[MS0] SrAg2Se2 (I4/mmm): electron effective mass = 0.13 m_e
[PBEsol] Na₂TiCl₆ (P3̄m1) (remark: doubtful): electron effective mass = 1.88 m_e
[PBEsol] ordered Sc₀.₂₅In₀.₃₇₅Ga₀.₃₇₅N (P3m1): electron effective mass = 0.16 m_e
[SCAN] Ba₂YTaO₆ (C2/m): electron effective mass = 0.66 m_e
[r²SCAN] LuSb2O4Cl (P4/mmm): electron effective mass = 0.28 m_e
[HSE06] CdIn₂SnO₆ (R3̄): electron effective mass = 0.22 m_e
[PBEsol] ordered Ca₂AsCl₀.₅I₀.₅ (R3̄m): electron effective mass = 0.43 m_e
[TASK] Ba₂Sb₂Se₅ (P2₁/c) (remark: doubtful): electron effective mass = 0.78 m_e
[AK13] MgSbS₂I (C2/m): electron effective mass = 0.62 m_e
[MS2] Ba2SrPbSe4 (P2/m) (remark: doubtful): electron effective mass = 0.45 m_e
[r²SCAN] In3Al2NP4 (Imm2): electron effective mass = 0.14 m_e
[r²SCAN] In6AlN7 (I-4m2) (remark: doubtful: the gap is so narrow that the bands may be inverted): electron effective mass = 0.04 m_e
[r²SCAN] ordered MgSn₀.₅Ge₀.₅P₂ (I4̄) (remark: doubtful): electron effective mass = 0.45 m_e
[mBJ] Ag₂HgGeTe₂Se₂ (C2): electron effective mass = 0.08 m_e
[PBEsol] ordered YTlTe₀.₅S₁.₅ (Cm): electron effective mass = 1.07 m_e
[PBEsol] SrCa₂SSe₂ (Immm) (remark: doubtful): electron effective mass = 0.38 m_e